Calculated properties

Compound & Symmetry & lab value & Method & Magnetization M [μB/atom] \\
\hline
beta-pyrochlore RbOs$_2$O$_6$ & - & - & DFT (PBEsol) & 0.0 \\
L21 Ni$_2$MnGa & - & saturation moment per atom = 1.05 μB & BLYP & 1.0 \\
A15 Cr$_3$Ga & Pm$\bar{3}$n, #223 & - & vdW-DF2 & 0.0 \\
EuOs4Sb12 & Im-3 & saturation moment per atom = 0.353 μB (filled skutterudite, single crystal, printed per Eu) & revPBE & 0.4 \\